Calculated properties

AgAuP4 (silver gold phosphide) (space group Cmmm, orthorhombic)
functional: r2SCAN
plasma frequency: 4.33 eV
rms Fermi velocity ⟨v_F²⟩^(1/2): 7.67 ×10⁵ m/s
resistivity–mean free path product (ρλ): 21.7 ×10⁻¹⁶ Ω m²
lowest free-carrier plasma energy: 3.26 eV
plasma frequency along the direction where it is highest: 5.05 eV
ρλ product along the best axis: 17.0 ×10⁻¹⁶ Ω m²

FeCo15Ni4 (space group P4/mmm)
functional: r2SCAN
plasma frequency: 6.51 eV
rms Fermi velocity ⟨v_F²⟩^(1/2): 4.57 ×10⁵ m/s
resistivity–mean free path product (ρλ): 7.86 ×10⁻¹⁶ Ω m²
lowest free-carrier plasma energy: 6.37 eV
plasma frequency along the direction where it is highest: 6.59 eV
ρλ product along the best axis: 7.24 ×10⁻¹⁶ Ω m²

Li3PuSb2 (space group P-3m1)
functional: r2SCAN
plasma frequency: 0.59 eV
rms Fermi velocity ⟨v_F²⟩^(1/2): 2.10 ×10⁵ m/s
resistivity–mean free path product (ρλ): 560 ×10⁻¹⁶ Ω m²
lowest free-carrier plasma energy: 0.35 eV
plasma frequency along the direction where it is highest: 0.68 eV
ρλ product along the best axis: 432 ×10⁻¹⁶ Ω m²

Nb-Pt-Ga compound Nb12PtGa3 (space group Pmmm, orthorhombic)
functional: r2SCAN
plasma frequency: 2.87 eV
rms Fermi velocity ⟨v_F²⟩^(1/2): 2.12 ×10⁵ m/s
resistivity–mean free path product (ρλ): 14.1 ×10⁻¹⁶ Ω m²
lowest free-carrier plasma energy: 2.38 eV
plasma frequency along the direction where it is highest: 3.29 eV
ρλ product along the best axis: 11.2 ×10⁻¹⁶ Ω m²

La-Rh-Ag compound La6RhAg5 (space group Cmmm, orthorhombic)
functional: r2SCAN
plasma frequency: 3.64 eV
rms Fermi velocity ⟨v_F²⟩^(1/2): 3.88 ×10⁵ m/s
resistivity–mean free path product (ρλ): 15.5 ×10⁻¹⁶ Ω m²
lowest free-carrier plasma energy: 3.23 eV
plasma frequency along the direction where it is highest: 4.02 eV
ρλ product along the best axis: 12.8 ×10⁻¹⁶ Ω m²

LaRhGa11 (space group C2/m)
functional: r2SCAN
plasma frequency: 5.05 eV
rms Fermi velocity ⟨v_F²⟩^(1/2): 7.18 ×10⁵ m/s
resistivity–mean free path product (ρλ): 15.1 ×10⁻¹⁶ Ω m²
lowest free-carrier plasma energy: 3.94 eV
plasma frequency along the direction where it is highest: 5.88 eV
ρλ product along the best axis: 11.7 ×10⁻¹⁶ Ω m²

CaPdSi (calcium palladium silicide) (space group P2_1/c, monoclinic)
functional: r2SCAN
plasma frequency: 2.86 eV
rms Fermi velocity ⟨v_F²⟩^(1/2): 4.08 ×10⁵ m/s
resistivity–mean free path product (ρλ): 26.7 ×10⁻¹⁶ Ω m²
lowest free-carrier plasma energy: 2.53 eV
plasma frequency along the direction where it is highest: 3.14 eV
ρλ product along the best axis: 23.0 ×10⁻¹⁶ Ω m²

Nb-Rh-Pt compound Nb4RhPt3 (space group C2/m, monoclinic)
functional: r2SCAN
plasma frequency: 6.36 eV
rms Fermi velocity ⟨v_F²⟩^(1/2): 6.51 ×10⁵ m/s
resistivity–mean free path product (ρλ): 8.33 ×10⁻¹⁶ Ω m²
lowest free-carrier plasma energy: 5.73 eV
plasma frequency along the direction where it is highest: 6.75 eV
ρλ product along the best axis: 7.34 ×10⁻¹⁶ Ω m²

Ca-Rh-Cu compound Ca2RhCu2 (space group Immm, orthorhombic)
functional: r2SCAN
plasma frequency: 4.47 eV
rms Fermi velocity ⟨v_F²⟩^(1/2): 5.88 ×10⁵ m/s
resistivity–mean free path product (ρλ): 14.9 ×10⁻¹⁶ Ω m²
lowest free-carrier plasma energy: 3.38 eV
plasma frequency along the direction where it is highest: 5.56 eV
ρλ product along the best axis: 9.80 ×10⁻¹⁶ Ω m²

Ca2Pd4Sn3Sb (space group P-4m2)
functional: r2SCAN
plasma frequency: 4.66 eV
rms Fermi velocity ⟨v_F²⟩^(1/2): 6.68 ×10⁵ m/s
resistivity–mean free path product (ρλ): 16.1 ×10⁻¹⁶ Ω m²
lowest free-carrier plasma energy: 2.68 eV
plasma frequency along the direction where it is highest: 5.39 eV
ρλ product along the best axis: 11.9 ×10⁻¹⁶ Ω m²

Sr2Sc2Sb2S (space group I4/mmm, tetragonal)
functional: r2SCAN+rVV10
plasma frequency: 2.27 eV
rms Fermi velocity ⟨v_F²⟩^(1/2): 2.86 ×10⁵ m/s
resistivity–mean free path product (ρλ): 30.7 ×10⁻¹⁶ Ω m²
lowest free-carrier plasma energy: 1.38 eV
plasma frequency along the direction where it is highest: 2.60 eV
ρλ product along the best axis: 24.0 ×10⁻¹⁶ Ω m²

La12SnSi6 (lanthanum tin silicide) (space group Im-3, cubic)
functional: r2SCAN
plasma frequency: 0.99 eV
rms Fermi velocity ⟨v_F²⟩^(1/2): 1.44 ×10⁵ m/s
resistivity–mean free path product (ρλ): 83.0 ×10⁻¹⁶ Ω m²

Ni-Pd-Cu compound NiPdCu2 (space group P4/mmm, tetragonal)
functional: r2SCAN
plasma frequency: 4.85 eV
rms Fermi velocity ⟨v_F²⟩^(1/2): 4.27 ×10⁵ m/s
resistivity–mean free path product (ρλ): 10.4 ×10⁻¹⁶ Ω m²
lowest free-carrier plasma energy: 4.50 eV
plasma frequency along the direction where it is highest: 5.50 eV
ρλ product along the best axis: 8.98 ×10⁻¹⁶ Ω m²

La6ScZn5 (space group Cmmm)
functional: r2SCAN
plasma frequency: 2.41 eV
rms Fermi velocity ⟨v_F²⟩^(1/2): 2.68 ×10⁵ m/s
resistivity–mean free path product (ρλ): 24.8 ×10⁻¹⁶ Ω m²
lowest free-carrier plasma energy: 2.29 eV
plasma frequency along the direction where it is highest: 2.61 eV
ρλ product along the best axis: 21.1 ×10⁻¹⁶ Ω m²

Heusler Ru2VGa
functional: r2SCAN
plasma frequency: 2.13 eV
rms Fermi velocity ⟨v_F²⟩^(1/2): 4.16 ×10⁵ m/s
resistivity–mean free path product (ρλ): 46.0 ×10⁻¹⁶ Ω m²

Hf-Nb-Al compound Hf3NbAl2 (space group P-3m1, trigonal)
functional: r2SCAN
plasma frequency: 2.70 eV
rms Fermi velocity ⟨v_F²⟩^(1/2): 2.48 ×10⁵ m/s
resistivity–mean free path product (ρλ): 18.4 ×10⁻¹⁶ Ω m²
lowest free-carrier plasma energy: 2.48 eV
plasma frequency along the direction where it is highest: 3.09 eV
ρλ product along the best axis: 15.3 ×10⁻¹⁶ Ω m²